Relaxed structures from a DFT study of the reaction H2* + Cl* → HCl* + H* on Al-terminated γ-TiAl(110) precovered with 11.0 Cl per nm²

They can include metastable forms and reference structures, such as a clean host or a free molecule. Learned potentials proposed many of the starting structures, and made any amorphous part.

A slab (Al48Cl15Ti36), relaxed in rev-vdW-DF2 with the first 48 atoms held:
99
Lattice="12.1905 0 0 -4.0635 11.2331 0 0 0 27.5" pbc="T T F"
Al 0 1.404 6
Al 4.064 1.404 6
Al 8.127 1.404 6
Al 0 4.212 6
Al 4.064 4.212 6
Al 8.127 4.212 6
Al 0 7.021 6
Al 4.064 7.021 6
Al 8.127 7.021 6
Al 0 9.829 6
Al 4.064 9.829 6
Al 8.127 9.829 6
Ti 2.032 0 7.404
Ti 6.095 0 7.404
Ti 10.159 0 7.404
Ti 2.032 2.808 7.404
Ti 6.095 2.808 7.404
Ti 10.159 2.808 7.404
Ti -2.032 5.617 7.404
Ti 2.032 5.617 7.404
Ti 6.095 5.617 7.404
Ti -2.032 8.425 7.404
Ti 2.032 8.425 7.404
Ti 6.095 8.425 7.404
Al 0 1.404 8.808
Al 4.064 1.404 8.808
Al 8.127 1.404 8.808
Al 0 4.212 8.808
Al 4.064 4.212 8.808
Al 8.127 4.212 8.808
Al 0 7.021 8.808
Al 4.064 7.021 8.808
Al 8.127 7.021 8.808
Al 0 9.829 8.808
Al 4.064 9.829 8.808
Al 8.127 9.829 8.808
Ti 2.032 0 10.212
Ti 6.095 0 10.212
Ti 10.159 0 10.212
Ti 2.032 2.808 10.212
Ti 6.095 2.808 10.212
Ti 10.159 2.808 10.212
Ti -2.032 5.617 10.212
Ti 2.032 5.617 10.212
Ti 6.095 5.617 10.212
Ti -2.032 8.425 10.212
Ti 2.032 8.425 10.212
Ti 6.095 8.425 10.212
Al 8.126 1.4 11.561
Al 4.082 1.45 11.643
Al -0.005 4.165 11.626
Al 8.151 4.238 11.562
Al -0.007 7.022 11.584
Al 0.015 9.835 11.634
Al 4.04 9.77 11.627
Al 0.026 1.376 11.73
Al 4.098 4.246 11.656
Al 4.031 6.979 11.653
Al 8.122 7.081 11.662
Al 8.115 9.829 11.744
Ti 6.15 0.03 12.89
Ti 10.143 5.65 12.948
Ti 10.071 2.749 12.956
Ti 2.111 2.893 13.021
Ti 6.191 2.897 13.009
Ti 1.909 5.606 13.04
Ti 6.199 5.623 12.955
Ti -1.947 8.415 12.959
Ti 5.942 8.351 13.035
Ti 5.956 11.21 12.998
Ti 2.16 0.017 13.082
Ti 1.948 8.344 13.092
Al 7.983 1.446 14.422
Al -0.349 4.186 14.385
Al 8.24 4.22 14.39
Al -0.045 6.958 14.437
Al 3.455 9.933 14.637
Al 8.145 10.028 14.556
Al 4.741 1.411 14.675
Al 0.629 9.935 14.66
Cl 2.269 1.54 15.003
Cl 2.809 4.495 14.965
Cl 5.589 6.69 15.003
Al 5.226 4.034 15.126
Cl -1.626 9.727 15.114
Cl 5.79 9.777 15.052
Al 10.671 1.831 15.416
Al 9.512 6.567 15.366
Al 2.535 7.54 15.553
Cl 8.19 8.243 16.229
Cl 11.986 0.228 16.482
Cl 4.736 0.168 16.63
Cl -0.331 3.495 16.61
Cl 8.469 4.964 16.643
Cl 8.794 1.503 16.729
Cl -0.86 6.976 16.731
Cl 3.337 9.475 16.87
Cl 5.247 3.929 17.258
Cl 2.434 6.438 17.384
